Simulation summary

- Ca5Al2Sb6 [Pbam]: r2SCAN+rVV10 and r2SCAN average longitudinal optical (LO) phonon energy 25 meV
- Rb2PtAs2 [Cmcm]: r2SCAN+rVV10 and r2SCAN average longitudinal optical (LO) phonon energy 13 meV
- cobalt sulfarsenide [P213]: r2SCAN meta-GGA average longitudinal optical (LO) phonon energy 39 meV
- Rb3BAs2 [C2/c]: r2SCAN+rVV10 and r2SCAN average longitudinal optical (LO) phonon energy 16 meV